First-principles data

Ca-Pr-Sn compound CaPr2Sn2 in P4/mbm, (3 1 0) face
functional: r2SCAN meta-GGA
surface energy per unit area: 1.0 J/m^2

Ca2BiO4 in Pbam, (011) surface
functional: r2SCAN+rVV10
surface energy per unit area: 0.8 J/m^2

Ag2In2TeS3 in C2, (110) surface
functional: r2SCAN meta-GGA
surface energy per unit area: 0.4 J/m^2

strontium gallium selenide (SrGa4Se7) in Pmn21, (0 0 1) face
functional: r2SCAN+rVV10
surface energy per unit area: 0.6 J/m^2

barium gallium aluminum oxide (BaGaAlO4) in C2, (1 0 -1) face
functional: r2SCAN meta-GGA
surface energy per unit area: 1.3 J/m^2

zinc aluminum telluride (Zn3Al2Te6) in R3, (11-23) face
functional: r2SCAN+rVV10
surface energy per unit area: 0.6 J/m^2

Ta-Zn compound Ta6Zn7 in R-3m, (11-20) face
functional: r2SCAN meta-GGA
surface energy per unit area: 2.4 J/m^2

YRh2Si in Fm-3m, (311) surface
functional: r2SCAN meta-GGA
remark: perhaps lowered by a distortion
surface energy per unit area: 1.0 J/m^2

(1 1 -1) Mg2Ge2SbP3 surface in C2
functional: r2SCAN meta-GGA
surface energy per unit area: 0.7 J/m^2

LaZnPO in P4/nmm, (103) surface
functional: r2SCAN meta-GGA
remark: may be polar
surface energy per unit area: 0.9 J/m^2

magnesium hafnium nitride (MgHfN2) in I41/amd, (1 0 0) face
functional: r2SCAN+rVV10
surface energy per unit area: 1.6 J/m^2

barium strontium magnesium arsenide (BaSrMgAs2) in Cmc21, (0 2 1) face
functional: r2SCAN+rVV10
remark: may be polar
surface energy per unit area: 0.9 J/m^2

Bi3SbSe6 in P21/m, (10-2) surface
functional: r2SCAN+rVV10
surface energy per unit area: 0.2 J/m^2

scandium hafnium carbide (Sc5HfC4) in C2/m, (1 0 0) face
functional: r2SCAN meta-GGA
surface energy per unit area: 1.1 J/m^2

Zr5GaSn3 in P63/mcm, (11-22) surface
functional: r2SCAN meta-GGA
surface energy per unit area: 1.6 J/m^2

(0 1 3) MnP-type ruthenium monoarsenide surface
functional: r2SCAN meta-GGA
surface energy per unit area: 1.2 J/m^2

rubidium hafnium sulfide (Rb2HfS3) in Pnma, (1 1 1) face
functional: r2SCAN+rVV10
surface energy per unit area: 0.4 J/m^2

(0 0 1) Cu2CdGeTe4 surface in I-42m
functional: r2SCAN meta-GGA
surface energy per unit area: 0.3 J/m^2

(1 0 0) Ca3Ga2Si3O12 surface in Ia-3d
functional: r2SCAN meta-GGA
remark: may be polar
surface energy per unit area: 1.7 J/m^2

(1 0 0) GaSiO3 surface in I41/a
functional: r2SCAN meta-GGA
surface energy per unit area: 0.7 J/m^2

(1 0 0) disodium metasilicate surface in Cmc21
functional: r2SCAN meta-GGA
surface energy per unit area: 0.5 J/m^2

HgIn4As4Se in R3m, (11-20) surface
functional: r2SCAN+rVV10
surface energy per unit area: 0.6 J/m^2

VCoP in Pnma, (210) surface
functional: r2SCAN meta-GGA
surface energy per unit area: 2.1 J/m^2

(10-14) silicon oxide phosphate surface in R-3
functional: r2SCAN+rVV10
remark: perhaps lowered by a distortion
surface energy per unit area: 1.6 J/m^2

(11-22) epsilon-tantalum(III) nitride surface in P-62m
functional: r2SCAN meta-GGA
surface energy per unit area: 2.7 J/m^2

Sr2YNbO6 in Fm-3m, (210) surface
functional: r2SCAN+rVV10
remark: perhaps lowered by a distortion
surface energy per unit area: 1.3 J/m^2

La-Pd-Al compound La2Pd2Al in Immm, (1 0 0) face
functional: r2SCAN meta-GGA
surface energy per unit area: 1.0 J/m^2

(10-10) calcium digermanide surface in P63mc
functional: r2SCAN meta-GGA
surface energy per unit area: 0.8 J/m^2

scandium indium sulfide (ScInS3) in Fddd, (0 1 3) face
functional: r2SCAN meta-GGA
surface energy per unit area: 0.4 J/m^2

MgCu4In in F-43m, (100) surface
functional: r2SCAN meta-GGA
surface energy per unit area: 1.3 J/m^2

Th-Sn compound ThSn2 in Cmcm, (0 0 1) face
functional: r2SCAN+rVV10
surface energy per unit area: 1.1 J/m^2

Ho-Au-Al compound HoAu3Al7 in R-3c, (10-10) face
functional: DFT (PBEsol)
surface energy per unit area: 1.5 J/m^2